Simulation summary

| Formula | Space group | System | lab value | Functional | Remark | Result |
|---|---|---|---|---|---|---|
| ordered Zr0.5Ti0.5O2 | P-4m2 | - | - | PBEsol | doubtful | directionally averaged hole effective mass (harmonic mean) 1.516 m_0 |
| ordered PbS0.5Se0.5 | R-3m | - | - | PBE | - | energy difference ΔE with respect to the Pmm2 phase -7.31 meV/atom |
| PbTaS2 | P63/mmc | - | - | PBE | doubtful | N(E) within ~0.2 eV of E_F 0.370 states/eV per atom |
| Ba2CuSe3 | P-6 | - | - | PBE+D3(BJ) | - | V/N 38.7 A^3/atom |
| ordered Ge0.75Si0.25 | P3m1 | - | - | HSE06 | - | computed smallest valence-to-conduction band gap at the same k-point 0.584 eV |
| As2O5 | Fdd2 | -1.2% (100) biaxial strain | - | LDA | doubtful | directionally averaged hole effective mass (harmonic mean) 2.167 m_0 |
| CdLiCsF4 | P4/mmm | - | - | r2SCAN | - | directionally averaged hole effective mass (harmonic mean) 1.518 m_0 |
| Cd4Se3Te | P3m1 | - | - | SevenNet-0+D3(BJ) (machine-learned potential) | - | formation enthalpy -0.51 eV atom⁻¹ |
| Li5SbO5 | C2/m | -1.5% uniaxial strain parallel to [001] | - | PBEsol | - | conduction-band effective mass 0.54 m_0 |
| WMoS2Se2 | P-6m2 | -4.5% biaxial strain in the (0001) plane | - | LDA | - | energy difference ΔE with respect to the unstrained lattice 70.80 meV/atom; mean biaxial stress (tension positive) -14.69 GPa |
| InTiN2 | P4/mmm | - | - | PBEsol | - | Θ_D (elastic) 575.8 K |
| Ag3Cu2Au3 | P-4m2 | +3% (001) biaxial strain | - | LDA | doubtful: the k-mesh, or the interpolation on it, may be too coarse | N(E) within ~0.2 eV of E_F 0.288 states/eV per atom |
| IrZn | Pm-3m | - | - | r2SCAN | - | incompressibility 224 GPa |
| Ti2NbN3 | I4/mmm | - | - | PBE | - | V/N 10.1 A^3/atom |
| greenockite (CdS) | - | at 1 gigapascals | CdS (greenockite, P63mc) at ambient pressure: band gap 2.4 eV | HSE06@PBE | - | computed smallest valence-to-conduction band gap at the same k-point 2.043 eV |
| Zn2Cd3Mg3O8 | Pmm2 | -3% (001) biaxial strain | - | r2SCAN | - | conduction-band effective mass 0.25 m_0 |
| B2 MnNi | Pm-3m | - | - | PW91 | - | net magnetic moment μ 2.18 Bohr magnetons per atom |
| AlRuO3 | Pm-3m | - | - | HSE06 | not the ground state; doubtful | largest local spin magnetic moment μ_spin 3.718 μ_B |
| NbKSe2 | P63/mmc | -3% (0001) biaxial strain | - | PBE | - | energy difference ΔE with respect to the unstrained lattice 18.64 meV/atom; mean biaxial stress (tension positive) -4.339 GPa |
| GeBi2Se2Te2 | - | nanosheet | - | LDA | - | formation enthalpy -0.18 eV atom⁻¹ |
| Hf2Sn2S5Se3 | Pm | - | - | LDA | - | V/N 22.4 A^3/atom |
| PbZrO3 | Amm2 | - | - | HSE06@PBE | - | computed E_g 3.66 eV |
| SnNbSr2O6 | P4/mmm | - | - | PW91 | - | N(E) within ~0.2 eV of E_F 0.224 states/eV per atom; Voigt–Reuss–Hill shear modulus 73.43 GPa; Hill Young's modulus E_H 181.2 GPa; elastic stiffness constant C11 253.8 GPa; elastic stiffness constant C12 38.54 GPa; elastic stiffness constant C13 49.04 GPa |
| kyanite (Al2SiO5) | P-1 | - | formation enthalpy -617.4 kcal/mol (disthene (kyanite), 298 K) | LDA | doubtful: it includes the strain energy of another functional's geometry | formation enthalpy -3.28 eV atom⁻¹ |